Calculated properties

compound & theory & minimum Au-Au distance [angstrom] \\
\hline
the Σ3 (771)/(113)[1-10] asymmetric tilt grain boundary in fcc Au & r²SCAN & 2.80 \\